Calculated properties

Calculations on the gas-phase dissociative electron attachment e⁻ + GaMe2(GeH3) → GaMe(GeH3)⁻ + CH3 with ωB97M-V//ωB97X-D3(BJ) (remark: not checked against measurements) yield a thermochemical threshold energy at 0 K of 1.53 eV.